r2SCAN predicts that cleavage along the (100) plane of scandium mononitride (space group Fm-3m) (remark: this method missed its lab check; leaves out plastic flow and lattice trapping) has a K_Ic (Griffith) of 1.05 MPa m^0.5.